Calculated properties

Crystal & System & Theory & Remark & Result \\
\hline
bare Mo(110) & reaction HfCp2Cl2 → C10H9Cl2Hf* + H* (by C-H scission; HfCp2Cl2 = dichlorobis(cyclopentadienyl)hafnium), 1.12 nm² cell & rev-vdW-DF2//r2SCAN+rVV10 & not checked against measurements & reaction energy to the adsorbed products relative to the separated reactants (annealed surface) -4.17 eV \\
organosilicate glass (SiCOH) with two methyl groups to three Si (modelled as Si27C18O45H54) & reaction Si-CH3 + CH3OH → Si-OCH3 + CH4 of one molecule with one Si-CH3 bond, at one 1.85 Å bond picked as typical, with the attacked Si bonded to 3 O and 1 C, and the leaving C to 3 H and 1 Si at angles of 111°, 111° and 111° to the bond & r2SCAN+rVV10 & this method missed its lab check on reaction energies; the glass is a bond-switching model & overall reaction energy from the separated molecule and glass to the reacted glass and gaseous by-product (negative if exothermic) -1.27 eV \\